First-principles data

| Compound | Space group | Case | Functional | Remark | Result |
|---|---|---|---|---|---|
| AuAg2In | I-4m2 | cadmium substitutional on indium, substitution level 1/8 | HSE06 | - | density of electronic states g(E) within roughly 0.4 eV on either side of the Fermi level 0.276 states/eV per atom |
| NbMo15 | Pm-3m | neutral B interstitial, 32-atom cell | r²SCAN | - | density of electronic states g(E) within roughly 0.4 eV on either side of the Fermi level 0.597 states/eV per atom |
| PbSnSe2 | P4/nmm | - | PBEsol | - | cell volume per atom 27.3 Å³ per atom |
| AuGa | - | (10-10)-cut slab, around 10 Å in thickness | LDA | - | density of electronic states g(E) within roughly 0.2 eV on either side of the Fermi level 0.429 states/eV per atom |
| MgCu2GeSe4 | I-42m | - | PBEsol | - | C44 31.61 GPa; VRH Poisson's ratio 0.341; longitudinal acoustic velocity (polycrystalline average) 4.342 km/s; polycrystalline shear wave velocity 2.132 km/s; elastic Debye temperature θD 253.3 K |
| Nb2PdAl3 | P6_3/mmc | (10-10) surface plane, film thickness 9.0 Å | vdW-DF-C09 | - | density of electronic states g(E) within roughly 0.2 eV on either side of the Fermi level 0.689 states/eV per atom |
| ordered In0.75Ga0.25Se0.75S0.25 | Pm | freestanding sheet, 2L | HSE06+D3(BJ) | doubtful | EA 4.07 eV |
| Ga8Te5S3 | P3m1 | N substituting for S (site 2 of 3), 1 in 9 | r2SCAN+D3(BJ) | - | theoretical largest gap near EF 0.592 eV; theoretical gap between the highest occupied and lowest unoccupied levels 0.000 eV |
| ordered Cd0.5Mg0.125Zn0.375S0.25Te0.75 | Cm | - | r²SCAN | - | hole conductivity effective mass (directional harmonic mean) 0.307 m_e; mixing enthalpy with respect to P3m1 Cd2Zn2STe3 and P3m1 Cd2Mg2STe3 -21.44 meV per atom |
| Pt5Cu | C2/m | (110) surface plane, film thickness 10.7 Å | r2SCAN+SOC | - | theoretical VBM–CBM gap 0.00 eV |
| AuCoO2 | R-3m | (11-20) surface, 10.0 Å film | HSE06 | - | EA 4.15 eV |
| BiGaSnTe | R3m | neutral bismuth on the gallium site, calculated in a cell of 28 atoms | rMS-RPBEl | - | density of electronic states g(E) within roughly 0.4 eV on either side of the Fermi level 0.112 states/eV per atom |
| Co6PdNi | P3m1 | - | HSE06 | doubtful: the cell isn't fully relaxed | density of electronic states g(E) within roughly 0.4 eV on either side of the Fermi level 0.393 states/eV per atom; spin polarisation in the vicinity of the Fermi level -41.46 %; largest local magnetic moment (spin contribution) 2.228 μ_B |
| CrAuSe4 | P2/m | tantalum substitutional on chromium, substitution level 1/4 | r2SCAN+rVV10 | doubtful: the moment doesn't fit the electron count, so bands are partly filled on this k-mesh | net spin magnetisation per cell 2.659 μ_B; largest local magnetic moment (spin contribution) 2.977 μ_B |
| Sr4RhAg | - | (010)-cut slab, with a thickness of about 14 Å, orientation given in the ordered crystal's own axes | vdW-DF-C09 | - | work function φ 1.36 eV |
| MnCoAlB2 | Amm2 | (010) surface plane, film thickness 7.2 Å | r²SCAN | - | net magnetic moment μ 0.70 Bohr magnetons per atom |
| CaCdOS | Pmm2 | - | r²SCAN | doubtful | hole conductivity effective mass (directional harmonic mean) 0.758 m_e |
| In5GaP3As3 | Pmm2 | germanium substitutional on phosphorus (site 3 of 3), substitution level 1/6 | HSE06 | - | theoretical largest gap near EF 0.464 eV; theoretical gap between the highest occupied and lowest unoccupied levels 0.000 eV |
| Ti4MoRu3 | P4/mmm | Nb substituting for Ti (next to 8 Ru), 1 in 16 | MS-PBEl | - | density of electronic states g(E) within roughly 0.4 eV on either side of the Fermi level 0.533 states/eV per atom |
| ordered Sc2In0.5Ga0.5N | P-6m2 | neutral gallium on the nitrogen site, supercell size: 32 atoms, reference: pure elements | BEEF-vdW | doubtful: it includes the strain energy of another functional's geometry | E_form 6.65 eV |
| TaSn3S6Se2 | - | neutral tin vacancy (next to 6 S) in a sheet, calculated in a cell of 36 atoms | HSEsol | - | density of electronic states g(E) within roughly 0.4 eV on either side of the Fermi level 0.206 states/eV per atom |
| Lu5Sc3C6 | P1 | - | PET-OMat-S (machine-learned potential) | - | G_VRH 47.86 GPa; isotropic Young's modulus in the Voigt–Reuss–Hill (VRH) scheme 122.3 GPa; maximum zone-centre phonon frequency ω_max of the modelled cell 574.9 cm-1; mixing enthalpy with respect to I-43d Sc4C3 and I-43d Lu4C3 9.841 meV per atom; VRH Poisson's ratio 0.278; longitudinal acoustic velocity (polycrystalline average) 4.296 km/s |
| L12 VIr3 | - | - | HSE06 | - | density of electronic states g(E) within roughly 0.4 eV on either side of the Fermi level 0.356 states/eV per atom |
| NaCuZr2F11 | P-1 | neutral fluorine vacancy (site 3 of 6), calculated in a cell of 30 atoms | r²SCAN | - | theoretical largest gap near EF 2.185 eV; theoretical gap between the highest occupied and lowest unoccupied levels 0.000 eV |
| rorisite (CaFCl) | - | neutral chlorine vacancy, +1.2% biaxial strain in the (001) plane, 24-atom supercell | DD-PBE0 | - | theoretical largest gap near EF 5.221 eV; theoretical gap between the highest occupied and lowest unoccupied levels 2.262 eV; net spin magnetisation per cell 1 μ_B; largest local magnetic moment (spin contribution) 0.024 μ_B |
| CuAl2AsSe2 | I-4m2 | (100) surface plane, film thickness 7.9 Å | HSE06 | - | EA 4.15 eV |
| CsNa2H2F | Immm | - | r2SCAN+rVV10 | - | cell volume per atom 18.2 Å³ per atom |
| MnZn | P4/mmm | - | PBEsol+DMFT | - | largest persistent d-electron local moment in the paramagnet 3.251 μ_B; max. instantaneous d moment 3.435 μ_B |
| Co3B | Pnma | (100) surface plane, film thickness 5.1 Å | r²SCAN | - | net magnetic moment μ 1.19 Bohr magnetons per atom |
| As10Te3 | R-3m | neutral As interstitial, 52-atom cell | rVV10 | - | density of electronic states g(E) within roughly 0.4 eV on either side of the Fermi level 0.279 states/eV per atom |
| NbRhAu | I4mm | (110) surface plane, film thickness 9.5 Å | WC | doubtful: it includes the strain energy of another functional's geometry | surface energy γ 1.73 J/m^2 |
| ordered Mg0.5Cd0.5S | P-4m2 | zinc substitutional on magnesium, substitution level 1/8 | OFR2 | doubtful: it includes the strain energy of another functional's geometry | substitution energy 1.29 eV |